- trigonal RbMgScCl₆ [P312]: AM05 (remark: doubtful: it includes the strain energy of another functional's geometry) formation energy -2.0 eV/atom
- trigonal Hf₂W₃VC₆ [P3m1]: r2SCAN meta-GGA formation energy -0.4 eV/atom
- Ba3SnS4O [R3m]: DFT (PBEsol) formation energy -1.7 eV/atom
- triclinic Al₆N₂P₂SbAs [P1]: r²SCAN-L (remark: doubtful: it includes the strain energy of another functional's geometry) formation energy -0.7 eV/atom
- tetragonal TaPt₈ [I4/mmm]: HSE06 hybrid DFT formation energy -0.5 eV/atom
- trigonal HfMoTi₂S₈ [P3m1]: r2SCAN meta-GGA (remark: doubtful: it includes the strain energy of another functional's geometry) formation energy -1.4 eV/atom
- SrYZn2Ga2 [P-3m1]: HSE06 hybrid DFT (remark: doubtful: it includes the strain energy of another functional's geometry) formation energy -0.5 eV/atom
- orthorhombic Cd₄SSeTe₂ [Amm2]: SCAN (remark: doubtful: it includes the strain energy of another functional's geometry) formation energy -0.6 eV/atom
- rhombohedral Y₂In₂AlN₅ [R3̄m]: r2SCAN meta-GGA formation energy -0.9 eV/atom
- AuS2Br [C2221]: r²SCAN+D4 formation energy -0.2 eV/atom
- Hf2InN2 [P2/m]: optB86b-vdW (remark: doubtful: it includes the strain energy of another functional's geometry) formation energy -1.2 eV/atom
- trigonal CsTiO₆I [P312]: r2SCAN meta-GGA formation energy -1.7 eV/atom
- tetragonal Pd₂AuAl₃ [P4/mmm]: PET-OMat-S (machine-learned potential) formation energy -0.7 eV/atom
- trigonal Ta₃MoZn₂C₂ [P3m1]: r²SCAN+SOC formation energy -0.4 eV/atom
- tetragonal Pd₆FeCoAg₄ [I4/mmm]: DFT-LDA (remark: not the ground state; doubtful: it includes the strain energy of another functional's geometry) formation energy 0.0 eV/atom
- NiCuIn4 [P4/mmm]: r2SCAN meta-GGA formation energy -0.1 eV/atom